1. Na2HPO3·5H2O (space group Pmn21): r²SCAN+rVV10 and r²SCAN elastic constant (C11) 55.3 GPa, elastic constant (C12) 26.2 GPa, elastic constant (C13) 18.8 GPa, elastic constant (C22) 63.8 GPa, elastic constant (C23) 27.8 GPa, elastic constant (C33) 42.0 GPa
2. CrMgO₁₂P₃Ti (space group R3c): r²SCAN+U and HSE06 largest shear thickness coupling k2 0.4 %, largest clamped film e31f 0.12 C/m², largest harvesting figure 0.18 GPa